When the initial uptake of SiH3Cl with no inhibitor on unpassivated Si(100) with a p(2×2) asymmetric-dimer structure compared to a-Al2O3 with 7.2 OH sites per square nanometer (precursor at 10 Pa) is calculated with transition-state theory on rev-vdW-DF2//r2SCAN+rVV10 (no better than guessing on published processes) (remark: this method missed its lab check on sticking probabilities; first steps on ideal surfaces, not a film's selectivity; one patch of a glass that a learned potential made; the limits are for a further step that takes 1 s or no time; the slab has a lower form; this approach missed its lab check on selectivity; uptake on Al2O3 may be too high), the lower bound on log10 of the ratio of the uptake rate on bare Si to that on Al2O3 at 600 °C is 0.5 and the upper limit at 600 °C of log10(uptake rate on bare Si / uptake rate on Al2O3) is 1.7.